When Cu7Al2O10 in P-1 is calculated with r2SCAN+U+rVV10, the largest site-resolved magnetic moment is 0.66 μ_B, the μ0M is 0.00 T and the ferromagnetic stabilization energy relative to the lowest competing magnetic order is -31 meV per magnetic atom. We ran DFT-r2SCAN on Al59Mo10Ti11 in #10 (remark: the magnetic order is undecided) and found that its largest site-resolved magnetic moment is 0.49 μ_B, its μ0M is 0.01 T, its magnitude of the spin polarisation P at the Fermi energy is 5 % and its ferromagnetic stabilization energy relative to the lowest competing magnetic order is -1 meV per magnetic atom. When AlThBa in #166 is calculated with r2SCAN+rVV10, the largest site-resolved magnetic moment is 0.15 μ_B, the μ0M is 0.00 T, the magnitude of the spin polarisation P at the Fermi energy is 0.00 % and the ferromagnetic stabilization energy relative to the lowest competing magnetic order is -6 meV per magnetic atom. We ran DFT-r2SCAN on Na2Ti6O11 in C2/m and found that its largest site-resolved magnetic moment is 0.41 μ_B, its μ0M is 0.00 T and its ferromagnetic stabilization energy relative to the lowest competing magnetic order is -21 meV per magnetic atom. When RhZn2O4 in #74 is calculated with DFT-r2SCAN (remark: the magnetic order is undecided), the largest site-resolved magnetic moment is 0.45 μ_B, the μ0M is 0.15 T, the magnitude of the spin polarisation P at the Fermi energy is 100 % and the ferromagnetic stabilization energy relative to the lowest competing magnetic order is 8 meV per magnetic atom. When Ti6Mg22O27 in #2 is calculated with DFT-r2SCAN, the largest site-resolved magnetic moment is 0.38 μ_B, the μ0M is 0.00 T and the ferromagnetic stabilization energy relative to the lowest competing magnetic order is -11 meV per magnetic atom. We ran DFT-r2SCAN on Co19Ir5 in R-3m and found that its largest site-resolved magnetic moment is 2.02 μ_B, its μ0M is 0.00 T, its magnitude of the spin polarisation P at the Fermi energy is 0.00 % and its ferromagnetic stabilization energy relative to the lowest competing magnetic order is -5 meV per magnetic atom. When Ta5Ru14Sn9 in I4/mmm is calculated with DFT-r2SCAN (remark: the magnetic order is undecided), the largest site-resolved magnetic moment is 0.26 μ_B, the μ0M is 0.00 T, the magnitude of the spin polarisation P at the Fermi energy is 0.00 % and the ferromagnetic stabilization energy relative to the lowest competing magnetic order is -3 meV per magnetic atom. We ran DFT-r2SCAN on PaCo2Zn in Fm-3m and found that its largest site-resolved magnetic moment is 1.06 μ_B, its μ0M is 0.23 T, its magnitude of the spin polarisation P at the Fermi energy is 30 % and its ferromagnetic stabilization energy relative to the lowest competing magnetic order is 55 meV per magnetic atom. When Li2Ti2As2O in I4/mmm is calculated with DFT-r2SCAN, the largest site-resolved magnetic moment is 0.50 μ_B, the μ0M is 0.00 T and the ferromagnetic stabilization energy relative to the lowest competing magnetic order is -22 meV per magnetic atom. When AlNiPt2 in #139 is calculated with DFT-r2SCAN (remark: the magnetic order is undecided), the largest site-resolved magnetic moment is 0.81 μ_B, the μ0M is 0.21 T and the magnitude of the spin polarisation P at the Fermi energy is 77 %. We ran DFT-r2SCAN on Ti2CuBiSr2O9 in #9 and found that its largest site-resolved magnetic moment is 0.93 μ_B, its μ0M is 0.00 T and its ferromagnetic stabilization energy relative to the lowest competing magnetic order is -128.6 meV per magnetic atom. We ran r2SCAN+rVV10 on PaLi2Br6 in #162 (remark: the magnetic order is undecided) and found that its largest site-resolved magnetic moment is 0.97 μ_B, its μ0M is 0.05 T and its ferromagnetic stabilization energy relative to the lowest competing magnetic order is 0.0 meV per magnetic atom. When NiGeO3 in #148 is calculated with DFT-HSE06, the largest site-resolved magnetic moment is 1.71 μ_B, the μ0M is 0.00 T and the ferromagnetic stabilization energy relative to the lowest competing magnetic order is -2 meV per magnetic atom. We ran DFT-r2SCAN on MnBi3Ge2O11 in #48 and found that its largest site-resolved magnetic moment is 2.38 μ_B, its μ0M is 0.00 T and its ferromagnetic stabilization energy relative to the lowest competing magnetic order is -7 meV per magnetic atom. We ran DFT-r2SCAN on Mo7VK2S16 in #1 and found that its largest site-resolved magnetic moment is 0.60 μ_B, its μ0M is 0.00 T and its ferromagnetic stabilization energy relative to the lowest competing magnetic order is -3 meV per magnetic atom. We ran DFT-r2SCAN on Mn3Fe3Si2 in R3m (remark: the magnetic order is undecided) and found that its largest site-resolved magnetic moment is 3.01 μ_B, its μ0M is 0.00 T, its magnitude of the spin polarisation P at the Fermi energy is 0.00 % and its ferromagnetic stabilization energy relative to the lowest competing magnetic order is -2 meV per magnetic atom. We ran r2SCAN+U on Ni2Cu3SbO6 in #12 and found that its largest site-resolved magnetic moment is 1.69 μ_B, its μ0M is 0.00 T and its ferromagnetic stabilization energy relative to the lowest competing magnetic order is -3 meV per magnetic atom. When Ni3Sb in #63 is calculated with DFT-r2SCAN, the largest site-resolved magnetic moment is 0.44 μ_B, the μ0M is 0.04 T and the magnitude of the spin polarisation P at the Fermi energy is 27 %. When MgNiPt3O8 in R-3m is calculated with r2SCAN+U, the largest site-resolved magnetic moment is 1.73 μ_B, the μ0M is 0.00 T and the ferromagnetic stabilization energy relative to the lowest competing magnetic order is -5 meV per magnetic atom. We ran DFT-r2SCAN on WZr15N16 in #164 and found that its largest site-resolved magnetic moment is 0.69 μ_B, its μ0M is 0.05 T, its magnitude of the spin polarisation P at the Fermi energy is 33 % and its ferromagnetic stabilization energy relative to the lowest competing magnetic order is 6 meV per magnetic atom. We ran DFT-r2SCAN on Sn3CoMn2 in #65 and found that its largest site-resolved magnetic moment is 3.46 μ_B, its μ0M is 0.81 T, its magnitude of the spin polarisation P at the Fermi energy is 11 % and its ferromagnetic stabilization energy relative to the lowest competing magnetic order is 12 meV per magnetic atom. When Ru4Cu3O12 in #204 is calculated with r2SCAN+U, the largest site-resolved magnetic moment is 1.22 μ_B, the μ0M is 0.41 T and the magnitude of the spin polarisation P at the Fermi energy is 100 %. When MnAg3Sn4 in P-3m1 is calculated with DFT-r2SCAN, the largest site-resolved magnetic moment is 3.84 μ_B, the μ0M is 0.24 T, the magnitude of the spin polarisation P at the Fermi energy is 5 % and the ferromagnetic stabilization energy relative to the lowest competing magnetic order is 7 meV per magnetic atom.